First-principles data

According to DFT-r2SCAN, an As-on-O substitution (AsO) in monoclinic HfO₂ (on the O site with 3 Hf neighbours at a mean 2.08 Å, net spin 0 μB at charge +1 and 1 μB at charge 0) (remark: it has rearranged away from the named sites; a lower electronic state was found; one charge is never the lowest (negative U); such barriers missed their lab check, and real ones can be far lower) has a Marcus barrier height for electron trapping at the defect with charge +1 of 0.01 eV.